compound, symmetry, case, theory, remark, result
hexagonal Hf₂ZnC, "P6₃/mmc, hexagonal", "(10-10) face, 14.0 Å slab", HISS, -, DOS near EF (about ±0.2 eV) 0.413 states/eV per atom
triclinic La₄Y₃AlO₁₂, "P-1, triclinic", -, MACE-MPA-0 (machine-learned potential), -, volume 15 A^3/atom
CuCrSnSe4, Imma, -, PBEsol, doubtful: it includes the strain energy of another functional's geometry, formation energy -0.4 eV per atom
orthorhombic Ir₂Si, "Pnma, orthorhombic", "(100) face, 7.9 Å slab", r2SCAN+SOC, -, calculated E_gap 0.0 eV